Formula	Symmetry	Method	Formation energy [eV per atom]
As4 Os1	#14	r²SCAN+rVV10	-0.09